DFT results

Task: estimate the r²SCAN+rVV10 result for AgIn2SbTe2 (space group No. 119).
Answer: mean atomic volume 33.9 Å³ per atom

Task: estimate the HSE06 with independent particles result for InZrF5 (space group Cmce) (wavelength: 193).
Answer: absorption coefficient α at λ = 193 nm from the HSE06 band structure 32.81 per μm, HSE06 high-frequency dielectric constant in the independent-particle approximation 3.05 and constringence from HSE06 hybrid-functional bands 21.3

Q: What does r²SCAN+rVV10 give for AgZn2InTe4 (space group I-42m)?
A: The crystallographic density Dx is 5.83 g/cm^3, the formation energy with respect to competing phases is 10 meV per atom and the cohesive energy is 2.80 eV per atom.

Q: What does r²SCAN+rVV10 give for LiZr2RhIrCuSn2 (space group No. 160)?
A: The calculated band gap is 0.60 eV.

Q: What does r²SCAN+rVV10 give for K2Cu3Se3 (space group No. 12)?
A: The crystallographic density Dx is 4.62 g/cm^3, the formation energy with respect to competing phases is 27 meV per atom, the cohesive energy is 3.49 eV per atom and the total density of states (TDOS) at EF is 0.40 per eV per atom.

Q: What does HSE06 give for pyrite-type RuSe2?
A: The calculated band gap is 1.26 eV.
In experiments on it, the optical gap is 1.0 eV (300 K, direct).

Q: What does PBEsol+DMFT at 600 K with no U on the anions, paramagnetic, at long wavelengths give for MgFe2PdO6 (space group No. 146) (double counting: following, bands: pbesol, kelvin: 600, wavelength: 633)?
A: The static electronic refractive index (DFT+DMFT) is 3.01.

Q: What does r2SCAN give for Sc5MgB4N4 (space group No. 166)?
A: The net magnetic moment μ is 0.00 Bohr magnetons per atom.

Q: What does r2SCAN give for Y2WN4 (space group No. 62)?
A: The mean atomic volume is 15.4 Å³ per atom.

Task: estimate the HSE06 result for (SF3)(BF4) (space group No. 62).
Answer: calculated band gap 7.31 eV

Q: What does r²SCAN+U give for NaNi3O6 (space group No. 12)?
A: The shear elastic modulus is 33.1 GPa and the elastic modulus is 86.1 GPa.

Q: What does r²SCAN+rVV10 give for PtS2 (space group No. 227)?
A: The crystallographic density Dx is 7.04 g/cm^3, the formation energy with respect to competing phases is 12 meV per atom and the cohesive energy is 4.52 eV per atom.
Measurements on PtS2 (P-3m1) find a cohesive energy of 4.25 eV per atom (heats of formation). Measurements on PtS2 (hexagonal, P-3m1) find a density of 7.66 g/cm³ (powder).

Q: What does HSE06 give for Sn2GeN4 (space group Fd-3m)?
A: The calculated direct band gap is 1.95 eV.

Q: What does HSEsol give for SnTa2O6 (space group No. 8)?
A: The calculated band gap is 3.48 eV.

Q: What does r²SCAN, for the best-conducting or the mean polarisation give for LiMg2SbP (space group No. 63) (wavelength: 1064, thickness: 10)?
A: The lowest plasmon energy (best-conducting or mean polarization) is 2.26 eV and the photon energy for an interband contribution of 1 to the imaginary permittivity (light polarized along the best-conducting direction or polarization-averaged) is 2.32 eV.

Q: What does r²SCAN+rVV10 give for Mg2CdZnSe4 (space group No. 121)?
A: The mean atomic volume is 25.6 Å³ per atom.